Ag2Au (Immm) by r2SCAN => principal component of the electric field gradient at the gold site -6.63 ×10²¹ V/m², EFG asymmetry parameter η at the Au site 0.38, Au quadrupolar coupling magnitude 87.7 MHz, highest NQR transition frequency for Au 44.9 MHz
Sc4Ir2Au (R-3m) by r2SCAN => principal component of the electric field gradient at the iridium site 1.40 ×10²¹ V/m², EFG asymmetry parameter η at the Ir site 0.00, Ir quadrupolar coupling magnitude 27.6 MHz, highest NQR transition frequency for Ir 13.8 MHz, principal component of the electric field gradient at the gold site -1.36 ×10²¹ V/m², EFG asymmetry parameter η at the Au site 0.00
Zr5Mn4Pt (P4/mmm) by r2SCAN => principal component of the electric field gradient at the platinum site -17.9 ×10²¹ V/m², EFG asymmetry parameter η at the Pt site 0.00
RhPt2Zn3 (P4/mmm) by r2SCAN => principal component of the electric field gradient at the platinum site -5.70 ×10²¹ V/m², EFG asymmetry parameter η at the Pt site 0.00
Ca2LaRu (Pnma) by r2SCAN => principal component of the electric field gradient at the calcium site 2.37 ×10²¹ V/m², EFG asymmetry parameter η at the Ca site 0.80, Ca quadrupolar coupling magnitude 2.34 MHz, highest NQR transition frequency for Ca 0.466 MHz, EFG asymmetry parameter η at the La site 0.15
Nd5Ir2 (C2/c) by r2SCAN => principal component of the electric field gradient at the iridium site 21.0 ×10²¹ V/m², EFG asymmetry parameter η at the Ir site 0.77, Ir quadrupolar coupling magnitude 415 MHz, highest NQR transition frequency for Ir 227 MHz
MgTiIrPt (I-4m2) by r2SCAN => principal component of the electric field gradient at the platinum site 10.6 ×10²¹ V/m², EFG asymmetry parameter η at the Pt site 0.00
Y3PtGe3 (C2/m) by r2SCAN => principal component of the electric field gradient at the platinum site 20.8 ×10²¹ V/m², EFG asymmetry parameter η at the Pt site 0.46